We ran r2SCAN on wurtzite GaN with Y on 33.3% of the cation sites ((0001) film at -3% biaxial strain, one quasi-random Ga32Y16N48 cell) (remark: not checked against measurements) and found that its thickness coupling coefficient kt² is 2.8 %.
We ran r2SCAN+rVV10 on Al₀.₆₇Sc₀.₃₃N in the wurtzite structure with 2.08% C and 2.08% O anion substitution (σ = 0, single SQS configuration, Al₃₂Sc₁₆CN₄₆O) (remark: this method missed its lab check) and found that its thickness coupling coefficient kt² is 20.3 %.
We ran PBEsol on wz-AlN:Mg,Hf with 8.33% Mg and 8.33% Hf as percentages of all cation sites ((0001) epitaxial film, -1% biaxial strain, alloy modeled by one Al₄₀Mg₄Hf₄N₄₈ SQS) (remark: the same calculation in r2SCAN+rVV10 missed its lab check) and found that its thickness coupling coefficient kt² is 9.2 %.
When wurtzite-type AlN with dysprosium substituted on 33.3% of the cation sites (σ = 0, single SQS configuration, Al₃₂Dy₁₆N₄₈) is calculated with PBEsol (remark: the same calculation in r2SCAN+rVV10 missed its lab check), the thickness coupling coefficient kt² is 13.9 %.
We ran r2SCAN on wurtzite-type GaN with gadolinium substituted on 8.33% of the cation sites ((0001) epitaxial film, -3% biaxial strain, alloy modeled by one Ga₄₄Gd₄N₄₈ SQS) (remark: not checked against measurements) and found that its thickness coupling coefficient kt² is 0.5 %.
When cation-deficient wurtzite AlN with 2.08% of cation sites vacant to compensate Zr on 6.25% of cation sites ((0001) epitaxial film, 0% biaxial strain, alloy modeled by one Al₄₄Zr₃N₄₈ SQS) is calculated with LDA (remark: the same calculation in r2SCAN+rVV10 missed its lab check), the thickness coupling coefficient kt² is 13.2 %.
When cation-deficient wurtzite AlN with 2.08% of cation sites vacant to compensate Hf on 6.25% of cation sites ((0001) epitaxial film, +3% biaxial strain, alloy modeled by one Al₄₄Hf₃N₄₈ SQS) is calculated with LDA (remark: the same calculation in r2SCAN+rVV10 missed its lab check), the thickness coupling coefficient kt² is 27.4 %.
When wz-AlN:Ga,La with 12.5% Ga and 12.5% La as percentages of all cation sites (σ = 0, single SQS configuration, Al₃₆Ga₆La₆N₄₈) is calculated with HSE06 (remark: the same calculation in r2SCAN+rVV10 missed its lab check), the thickness coupling coefficient kt² is 5.8 %.
We ran PBEsol on wurtzite-type Al₀.₆₇Sc₀.₃₃N with boron substituted on 16.7% of the cation sites ((0001) epitaxial film, +2% biaxial strain, alloy modeled by one Al₂₄Sc₁₆B₈N₄₈ SQS) (remark: the same calculation in r2SCAN+rVV10 missed its lab check) and found that its thickness coupling coefficient kt² is 26.9 %.
We ran r2SCAN+rVV10 on wurtzite GaN with Lu on 16.7% of the cation sites ((0001) film at -2% biaxial strain, one quasi-random Ga40Lu8N48 cell) (remark: not checked against measurements) and found that its thickness coupling coefficient kt² is 1.9 %.
We ran r2SCAN+rVV10 on wz-GaN:Mg,Ta with 16.7% Mg and 8.33% Ta as percentages of all cation sites (σ = 0, single SQS configuration, Ga₃₆Mg₈Ta₄N₄₈) (remark: not checked against measurements) and found that its thickness coupling coefficient kt² is 3.5 %.
When wurtzite-type Al₀.₇₅Sc₀.₂₅N with lanthanum substituted on 8.33% of the cation sites ((0001) epitaxial film, -1% biaxial strain, alloy modeled by one Al₃₂Sc₁₂La₄N₄₈ SQS) is calculated with r2SCAN+rVV10 (remark: this method missed its lab check), the thickness coupling coefficient kt² is 12.1 %.
We ran LDA on wz-AlN:Mg,Hf with 8.33% Mg and 8.33% Hf as percentages of all cation sites (σ = 0, single SQS configuration, Al₄₀Mg₄Hf₄N₄₈) (remark: the same calculation in r2SCAN+rVV10 missed its lab check) and found that its thickness coupling coefficient kt² is 12.9 %.
When wurtzite-type Ga₀.₇₅Sc₀.₂₅N with yttrium substituted on 2.08% of the cation sites (σ = 0, single SQS configuration, Ga₃₅Sc₁₂YN₄₈) is calculated with HSE06 (remark: not checked against measurements), the thickness coupling coefficient kt² is 7.5 %.
When wurtzite Al₀.₇₅Sc₀.₂₅N in which Mg replaces 2.08% of the cations and O replaces 2.08% of the anions (σ = 0, single SQS configuration, Al₃₅Sc₁₂MgN₄₇O) is calculated with LDA (remark: the same calculation in r2SCAN+rVV10 missed its lab check), the thickness coupling coefficient kt² is 20.7 %.
We ran LDA on wurtzite-type Al₀.₆₇Sc₀.₃₃N with lanthanum substituted on 8.33% of the cation sites ((0001) epitaxial film, -3% biaxial strain, alloy modeled by one Al₂₈Sc₁₆La₄N₄₈ SQS) (remark: the same calculation in r2SCAN+rVV10 missed its lab check) and found that its thickness coupling coefficient kt² is 10.8 %.